GaSb:Te (F-43m, [Te] = 1.1×10²¹ cm⁻³, 6.25% of the Sb sublattice), periodic array of neutral dopants, at the undoped r2SCAN+rVV10 lattice, no spin-orbit coupling
functional: HSE06 on r²SCAN geometries
remark: this method missed its lab check; the sampled k-points may miss some valleys
Fermi level above the valence band edge: 1.461 eV
rise of the absorption edge: 0.671 eV
optical effective mass of the electrons: 0.206 m_e
unscreened plasma energy: 2.71 eV